Simulation summary

| formula | space group | system | theory | remark | result |
|---|---|---|---|---|---|
| orthorhombic Ni₂Si | Pnma | vacancy-assisted tungsten migration, substitutional on the Ni site, paired with a Ni vacancy, b < a < c setting, chemical potentials limited by the elemental phases or spontaneous vacancy formation, competing compounds neglected | optB86b-vdW on r2SCAN geometries | the same calculation in r2SCAN missed its lab check; diffusion in real samples may be far faster | activation energy of diffusion with equilibrium vacancies (Ni-rich) 2.78 eV; activation energy of diffusion with equilibrium vacancies (Si-rich) 1.98 eV |
| cubic RuTi | Pm3̄m | vacancy-assisted niobium migration, Ru-substitutional, in a pair with V_Ru, rich limits at Δμi = 0 or zero vacancy formation energy, whichever is reached first, without other compounds | RPBE on r2SCAN geometries | the same calculation in r2SCAN missed its lab check; a structure wasn't relaxed in its final electronic state; an upper bound; diffusion in real samples may be far faster | activation energy of diffusion with equilibrium vacancies (Ru-rich) 6.40 eV; activation energy of diffusion with equilibrium vacancies (Ti-rich) 4.92 eV |
| orthorhombic IrSi | Pnma | vacancy-assisted copper migration, substitutional on the Si site, paired with a Si vacancy, b < a < c setting, chemical potentials limited by the elemental phases or spontaneous vacancy formation, competing compounds neglected | optB86b-vdW on r2SCAN geometries | the same calculation in r2SCAN missed its lab check; diffusion in real samples may be far faster | activation energy of diffusion with equilibrium vacancies (Ir-rich) 2.63 eV; activation energy of diffusion with equilibrium vacancies (Si-rich) 3.92 eV |
| hexagonal Ti₃SiC₂ | P6₃/mmc | vacancy-assisted chromium migration, on the Si sublattice, in a pair with one Si vacancy | PBEsol on r2SCAN geometries | the same calculation in r2SCAN missed its lab check; diffusion in real samples may be far faster | activation energy of diffusion with equilibrium vacancies (against bulk Si) 3.31 eV |
| hexagonal Ti₂AlC | P6₃/mmc | vacancy-assisted platinum migration, on the Al sublattice, in a pair with one Al vacancy | PBEsol on r2SCAN geometries | the same calculation in r2SCAN missed its lab check; diffusion in real samples may be far faster | activation energy of diffusion with equilibrium vacancies (against bulk Al) 3.71 eV |
| cubic TaC | Fm3̄m | vacancy-assisted gallium migration, C-substitutional, in a pair with V_C, rich limits at Δμi = 0 or zero vacancy formation energy, whichever is reached first, without other compounds | RPBE on r2SCAN geometries | the same calculation in r2SCAN missed its lab check; diffusion in real samples may be far faster | activation energy of diffusion with equilibrium vacancies (Ta-rich) 3.14 eV; activation energy of diffusion with equilibrium vacancies (C-rich) 3.55 eV |
| Pd2Si | P-62m | Mg migration by the vacancy mechanism, on Pd's site, paired with a vacancy of Pd, rich limits set by the pure elements or spontaneous vacancies, ignoring other compounds | RPBE on r2SCAN geometries | the same calculation in r2SCAN missed its lab check; the whole cell distorts, so it may depend on the cell's size; diffusion in real samples may be far faster | activation energy of diffusion with equilibrium vacancies (Pd-rich) 2.48 eV; activation energy of diffusion with equilibrium vacancies (Si-rich) 1.49 eV |
| tetragonal Ti₂CN | I4₁/amd | vacancy-assisted antimony migration, ordered compound, not a random alloy, X_Ti–V_Ti pair (X = migrating atom) | optB86b-vdW on r2SCAN geometries | the same calculation in r2SCAN missed its lab check; diffusion in real samples may be far faster | activation energy of diffusion with equilibrium vacancies (against bulk Ti) 9.78 eV |
| cubic Rh | Fm3̄m | vacancy-assisted calcium migration, on the Rh sublattice, in a pair with one Rh vacancy | RPBE on r2SCAN geometries | the same calculation in r2SCAN missed its lab check on differences between solutes | activation energy of diffusion with equilibrium vacancies 2.91 eV; activation energy of diffusion at a fixed vacancy concentration 1.15 eV |
| cubic TiC | Fm3̄m | vacancy-assisted cadmium migration, Ti-substitutional, in a pair with V_Ti, rich limits at Δμi = 0 or zero vacancy formation energy, whichever is reached first, without other compounds | DFT-r2SCAN | this method missed its lab check; a lower path may be missing; diffusion in real samples may be far faster | activation energy of diffusion with equilibrium vacancies (Ti-rich) 7.14 eV; activation energy of diffusion with equilibrium vacancies (C-rich) 6.34 eV |
| cubic ScAl | Pm3̄m | vacancy-assisted sodium migration, Sc-substitutional, in a pair with V_Sc, rich limits at Δμi = 0 or zero vacancy formation energy, whichever is reached first, without other compounds | DFT-r2SCAN | this method missed its lab check; the whole cell distorts, so it may depend on the cell's size; an upper bound; diffusion in real samples may be far faster | activation energy of diffusion with equilibrium vacancies (Sc-rich) 2.96 eV; activation energy of diffusion with equilibrium vacancies (Al-rich) 1.97 eV |
| orthorhombic RhSi | Pnma | vacancy-assisted nickel migration, substitutional on the Rh site, paired with a Rh vacancy, b < a < c setting, chemical potentials limited by the elemental phases or spontaneous vacancy formation, competing compounds neglected | DFT-r2SCAN | this method missed its lab check; diffusion in real samples may be far faster | activation energy of diffusion with equilibrium vacancies (Rh-rich) 5.60 eV; activation energy of diffusion with equilibrium vacancies (Si-rich) 3.91 eV |
| tetragonal TiAl₃ | I4/mmm | vacancy-assisted potassium migration, Al-substitutional, in a pair with V_Al, rich limits at Δμi = 0 or zero vacancy formation energy, whichever is reached first, without other compounds | optB86b-vdW on r2SCAN geometries | the same calculation in r2SCAN missed its lab check; diffusion in real samples may be far faster | activation energy of diffusion with equilibrium vacancies (Ti-rich) 2.61 eV; activation energy of diffusion with equilibrium vacancies (Al-rich) 3.15 eV |
| tetragonal IrO₂ | P4₂/mnm | vacancy-assisted platinum migration, Ir-substitutional, in a pair with V_Ir, rich limits at Δμi = 0 or zero vacancy formation energy, whichever is reached first, without other compounds | optB86b-vdW on r2SCAN geometries | the same calculation in r2SCAN missed its lab check; a structure wasn't relaxed in its final electronic state; diffusion in real samples may be far faster | activation energy of diffusion with equilibrium vacancies (Ir-rich) 7.53 eV; activation energy of diffusion with equilibrium vacancies (O-rich) 4.69 eV |
| tetragonal Ru₂Al₃ | I4/mmm | vacancy-assisted lithium migration, Al-substitutional, in a pair with V_Al, rich limits at Δμi = 0 or zero vacancy formation energy, whichever is reached first, without other compounds | optB86b-vdW on r2SCAN geometries | the same calculation in r2SCAN missed its lab check; an upper bound; diffusion in real samples may be far faster | activation energy of diffusion with equilibrium vacancies (Ru-rich) 2.73 eV; activation energy of diffusion with equilibrium vacancies (Al-rich) 3.84 eV |
| tetragonal WSi₂ | I4/mmm | vacancy-assisted vanadium migration, W-substitutional, in a pair with V_W, rich limits at Δμi = 0 or zero vacancy formation energy, whichever is reached first, without other compounds | RPBE on r2SCAN geometries | the same calculation in r2SCAN missed its lab check; may not be converged with the cell's size; an upper bound; diffusion in real samples may be far faster | activation energy of diffusion with equilibrium vacancies (W-rich) 9.29 eV; activation energy of diffusion with equilibrium vacancies (Si-rich) 8.38 eV |
| orthorhombic TiSi₂ | Fddd | vacancy-assisted rhodium migration, from substitutional Rh on the Si sublattice plus an Si vacancy, the most stable pair having Rh on an Ti site, lattice parameters a < b < c, chemical-potential rich limits set by the pure elements or by vacancies forming spontaneously, other phases neglected | RPBE on r2SCAN geometries | the same calculation in r2SCAN missed its lab check; diffusion in real samples may be far faster | activation energy of diffusion with equilibrium vacancies (Ti-rich) 1.77 eV; activation energy of diffusion with equilibrium vacancies (Si-rich) 2.55 eV |
| hexagonal Hf | P6₃/mmc | vacancy-assisted beryllium migration, on the Hf sublattice, in a pair with one Hf vacancy | RPBE on r2SCAN geometries | the same calculation in r2SCAN missed its lab check on differences between solutes | activation energy of diffusion with equilibrium vacancies 3.05 eV; activation energy of diffusion at a fixed vacancy concentration 0.80 eV |
| cubic Ni₃Si | Pm3̄m | vacancy-assisted niobium migration, Ni-substitutional, in a pair with V_Ni, rich limits at Δμi = 0 or zero vacancy formation energy, whichever is reached first, without other compounds | DFT-r2SCAN | this method missed its lab check; an upper bound; diffusion in real samples may be far faster | activation energy of diffusion with equilibrium vacancies (Ni-rich) 2.28 eV; activation energy of diffusion with equilibrium vacancies (Si-rich) 1.70 eV |
| hexagonal Ti₅Si₃ | P6₃/mcm | vacancy-assisted germanium migration, Ge on an Ti site next to an Ti vacancy, the lowest-energy complex having Ge shifted to Si's site, μ limits set by elemental references or spontaneous vacancies, other phases excluded | RPBE on r2SCAN geometries | the same calculation in r2SCAN missed its lab check; an upper bound; diffusion in real samples may be far faster | activation energy of diffusion with equilibrium vacancies (Ti-rich) 4.65 eV; activation energy of diffusion with equilibrium vacancies (Si-rich) 3.45 eV |
| cubic RhAl | Pm3̄m | vacancy-assisted copper migration, Rh-substitutional, in a pair with V_Rh, rich limits at Δμi = 0 or zero vacancy formation energy, whichever is reached first, without other compounds | PBEsol on r2SCAN geometries | the same calculation in r2SCAN missed its lab check; an upper bound; diffusion in real samples may be far faster | activation energy of diffusion with equilibrium vacancies (Rh-rich) 5.33 eV; activation energy of diffusion with equilibrium vacancies (Al-rich) 3.39 eV |
| trigonal Ni₂Al₃ | P3̄m1 | vacancy-assisted zinc migration, Al-substitutional, in a pair with V_Al, rich limits at Δμi = 0 or zero vacancy formation energy, whichever is reached first, without other compounds | DFT-r2SCAN | this method missed its lab check; an upper bound; diffusion in real samples may be far faster | activation energy of diffusion with equilibrium vacancies (Ni-rich) 2.95 eV; activation energy of diffusion with equilibrium vacancies (Al-rich) 4.01 eV |
| hexagonal Ta₂AlC | P6₃/mmc | vacancy-assisted beryllium migration, on the Al sublattice, in a pair with one Al vacancy | optB86b-vdW on r2SCAN geometries | the same calculation in r2SCAN missed its lab check; diffusion in real samples may be far faster | activation energy of diffusion with equilibrium vacancies (against bulk Al) 3.65 eV |
| hexagonal V₂AlC | P6₃/mmc | vacancy-assisted tantalum migration, on the Al sublattice, in a pair with one Al vacancy | PBEsol on r2SCAN geometries | the same calculation in r2SCAN missed its lab check; diffusion in real samples may be far faster | activation energy of diffusion with equilibrium vacancies (against bulk Al) 4.13 eV |
| hexagonal TiB₂ | P6/mmm | vacancy-assisted gold migration, Ti-substitutional, in a pair with V_Ti, rich limits at Δμi = 0 or zero vacancy formation energy, whichever is reached first, without other compounds | DFT-r2SCAN | this method missed its lab check; may not be converged with the cell's size; an upper bound; diffusion in real samples may be far faster | activation energy of diffusion with equilibrium vacancies (Ti-rich) 9.89 eV; activation energy of diffusion with equilibrium vacancies (B-rich) 6.52 eV |
| hexagonal MoC | P6̄m2 | vacancy-assisted tin migration, Mo-substitutional, in a pair with V_Mo, rich limits at Δμi = 0 or zero vacancy formation energy, whichever is reached first, without other compounds | DFT-r2SCAN | this method missed its lab check; diffusion in real samples may be far faster | activation energy of diffusion with equilibrium vacancies (Mo-rich) 8.58 eV; activation energy of diffusion with equilibrium vacancies (C-rich) 8.15 eV |
| trigonal Ta₂C | P3̄m1 | vacancy-assisted chromium migration, Ta-substitutional, in a pair with V_Ta, rich limits at Δμi = 0 or zero vacancy formation energy, whichever is reached first, without other compounds | optB86b-vdW on r2SCAN geometries | the same calculation in r2SCAN missed its lab check; diffusion in real samples may be far faster | activation energy of diffusion with equilibrium vacancies (Ta-rich) 8.29 eV; activation energy of diffusion with equilibrium vacancies (C-rich) 7.30 eV |
| TaSi2 | P6222 | Be migration by the vacancy mechanism, on Si's site, paired with a vacancy of Si, rich limits set by the pure elements or spontaneous vacancies, ignoring other compounds | RPBE on r2SCAN geometries | the same calculation in r2SCAN missed its lab check; diffusion in real samples may be far faster | activation energy of diffusion with equilibrium vacancies (Ta-rich) 2.09 eV; activation energy of diffusion with equilibrium vacancies (Si-rich) 2.76 eV |
| TiTaN2 | I41/amd | Ag migration by the vacancy mechanism, an ordered alloy, on N's site, paired with a vacancy of N | RPBE on r2SCAN geometries | the same calculation in r2SCAN missed its lab check; diffusion in real samples may be far faster | activation energy of diffusion with equilibrium vacancies (against N2) 3.57 eV |
| hexagonal WC | P6̄m2 | vacancy-assisted platinum migration, W-substitutional, in a pair with V_W, rich limits at Δμi = 0 or zero vacancy formation energy, whichever is reached first, without other compounds | RPBE on r2SCAN geometries | the same calculation in r2SCAN missed its lab check; diffusion in real samples may be far faster | activation energy of diffusion with equilibrium vacancies (W-rich) 9.12 eV; activation energy of diffusion with equilibrium vacancies (C-rich) 8.72 eV |
| hexagonal HfB₂ | P6/mmm | vacancy-assisted molybdenum migration, Hf-substitutional, in a pair with V_Hf, rich limits at Δμi = 0 or zero vacancy formation energy, whichever is reached first, without other compounds | RPBE on r2SCAN geometries | the same calculation in r2SCAN missed its lab check; may not be converged with the cell's size; a lower path may be missing; diffusion in real samples may be far faster | activation energy of diffusion with equilibrium vacancies (Hf-rich) 10.17 eV; activation energy of diffusion with equilibrium vacancies (B-rich) 7.23 eV |
| hexagonal Zr | P6₃/mmc | vacancy-assisted hafnium migration, on the Zr sublattice, in a pair with one Zr vacancy | DFT-r2SCAN | this method missed its lab check on differences between solutes | activation energy of diffusion with equilibrium vacancies 3.23 eV; activation energy of diffusion at a fixed vacancy concentration 0.94 eV |